amorphous SiO₂ surface with an OH density of 4.1 nm⁻², reaction O-H* + MoF6 → O-MoF5* + HF at a full inhibitor layer of (dimethylamino)trimethylsilane (bound by SiMe3(NMe2) + H* → SiC3H9* + C2H7N; 2.8 per nm²), less one molecule per cell,, lateral cell area 1.45 nm², under 10 Pa of gas / transition-state theory on optB88-vdW//r2SCAN+rVV10 (remark: not checked against measurements; one patch of a glass that a learned potential made; the slab has a lower form; with estimated vibrations) / Arrhenius activation energy of the reaction from the adsorbed state (400 °C) 1.02 eV / log10 of the rate constant of the reaction from the adsorbed state in s⁻¹ (400 °C) 3.6 / log10 of the reverse rate constant in s⁻¹ (400 °C) 6.6 / log10 of the reaction probability per collision (400 °C) -8.9
post-reactive complex for MoO₂F₂ + Al(CH₃)₂Cl → MoO₂ClF + Al(CH₃)₂F (ligand exchange, gas phase), singlet spin state / r2SCAN-D4//ωB97X-D3(BJ) (remark: not checked against measurements) / enthalpy at 298 K relative to the separated reactants -121.6 kJ/mol
Ru(0001) (clean surface), reaction Hf(OtBu)4 → C16H35HfO4* + H* (by C-H scission; Hf(OtBu)4 = tetrakis(tert-butoxo)hafnium) at a full inhibitor layer of butylphosphonic acid (bound by BuPO3H2 → PC4H10O3* + ½ H2; 5.7 per nm²), less one molecule per cell,, supercell area of 1.57 nm² / rev-vdW-DF2//r2SCAN+rVV10 (remark: not checked against measurements; from a constrained structure, not a true saddle; the reference layer relaxed to a lower form) / transition-state energy (relative to the separated reactants) 3.71 eV / activation barrier (from the adsorbed state) 4.47 eV / shift of the transition-state energy by the inhibitor (inhibited less uninhibited surface, each at its best site) 5.25 eV
uncovered TiN(100) vs. amorphous Si₃N₄ functionalized with NH₂ at 4.3/nm² and NH at 4.3/nm², initial uptake of (1-ethyl-1,4-cyclohexadiene)(ethylbenzene)ruthenium after the inhibitor acetic acid (100 Pa; a full layer wherever it stays), p_precursor = 10 Pa / transition-state theory on rev-vdW-DF2//r2SCAN+rVV10 (no better than guessing on published processes) (remark: this method missed its lab check on sticking probabilities; first steps on ideal surfaces, not a film's selectivity; one patch of a glass that a learned potential made; the slab has a lower form; this approach missed its lab check on selectivity; uptake on Si3N4 is rough; uptake on TiN(100) may be too low) / log10 of the uptake rate on TiN(100) over that on Si3N4 (150 °C) -38.2 / log10 of the uptake rate on TiN(100) over that on Si3N4 (250 °C) -31.2 / log10 of the uptake rate on TiN(100) over that on Si3N4 (350 °C) -26.5
beta-Si₃N₄ (P6₃/m), Re-for-Si substitution, charge-state-specific ground-state geometry / DFT (r2SCAN) (remark: not checked against measurements) / relaxation volume (charge 0) 8.0 Å³
a-InGaZnO₄ at a low density of 5.53 g/cm³, In atom (neighbours O at 2.02, 2.07, 2.12, 2.13 and 2.64 Å; nearest metal Zn at 3.03 Å; 2.85 Å from the defect) at interstitial H (charge +1; as a hydroxyl; nearest metals Ga at 2.3 Å, Ga at 2.3 Å, Zn at 2.5 Å, In at 2.9 Å and In at 3.0 Å) / HSE06 on r2SCAN geometries (remark: such values missed their lab check, which had only other elements; a learned potential made the glass; includes a lasting rearrangement of the glass) / quadrupole coupling C_Q of ¹¹⁵In -323 MHz / field-gradient asymmetry η 0.22
zinc blende Ge₀.₅Si₀.₅, Cr-for-Ge substitution / hybrid DFT (HSE06) (remark: this method missed its lab check on levels) / zero phonon line (hole capture at charge -1) 0.65 eV
As substituting for Si at the Σ5 (210)[001] symmetric tilt grain boundary in fluorite NiSi2, one solute atom per 1.30 nm² / RPBE (remark: not checked against measurements) / segregation energy from a substitutional site in bulk NiSi2 (negative if bound) (most stable site) -0.52 eV